With HSE06 on r2SCAN geometries, we obtain for an O atom (bonded to 3 In; 3.78 Å from the defect) at an O vacancy holding two H (charge +2; as one H on metal and a hydroxyl; the missing O was bonded to 2 In and 1 Ga; nearest metals Ga at 1.8 Å, In at 2.4 Å, Zn at 2.9 Å, In at 3.0 Å and In at 3.7 Å) in a-InGaZnO4 (cooling rate 270 K/ps) (remark: such values missed their lab check; a learned potential made the glass) a quadrupole coupling C_Q of ¹⁷O of 4.16 MHz.